PBEsol run on RuZn3, slab model of the (100) surface, thickness ~7 Å, Li replacing the outermost Zn atoms finished: net magnetization = 0.1 μB/atom
PBEsol run on Al4Fe3Mn2 (10-10) (P-3m1, No. 164), 14.1 Å slab finished: net magnetization = 0.9 μB/atom
HSE06 run on AgCu3Rh2 (P4/mmm, No. 123) finished: net magnetization = 0.4 μB/atom
PBEsol run on Mg5VO6 (C2/m) finished: net magnetization = 0.2 μB/atom
r2SCAN run on IrCo2Al (P4/mmm), (110) surface, 5.5 Å film finished: net magnetization = 1.1 μB/atom
N12 run on Ba2MnN4 (Fmmm, No. 69) (remark: doubtful) finished: net magnetization = 0.1 μB/atom
HSE06+D3(BJ) run on AgP2S6V (P2/c, No. 13) (remark: not the ground state) finished: net magnetization = 0.2 μB/atom
r2SCAN+rVV10 run on manganese gallate (010) (C2/m, No. 12), 4.5 Å slab (remark: not the ground state) finished: net magnetization = 0.7 μB/atom
rev-vdW-DF2 run on vanadium(III) chloride (R-3, No. 148), two-dimensional (2D) nanosheet, 1L finished: net magnetization = 0.5 μB/atom
BEEF-vdW run on Al2FePd (110) (P4/mmm, No. 123), 4.1 Å slab finished: net magnetization = 0.6 μB/atom
r2SCAN run on Ca2CuFeO3S, slab model of the (100) surface, thickness ~8 Å, Mn replacing the outermost Fe atoms finished: net magnetization = 0.6 μB/atom
r2SCAN run on Co4Ir4RhTi3 (P2/m, No. 10) (remark: doubtful: two programs disagree under PBEsol) finished: net magnetization = 0.6 μB/atom